According to PBE0, the strontium–yttrium complex (Sr_{Hf}–Y_{Hf}) in monoclinic hafnium dioxide (remark: the host may rearrange around Sr_Hf–Y_Hf(0); the host may rearrange around Sr_Hf(+1)) has an E_bind ((Sr_{Hf}-Y_{Hf}) (q = 0) from Sr_{Hf} (q = +1) + Y_{Hf} (q = -1), isolated defects minus complex) of 0.52 eV.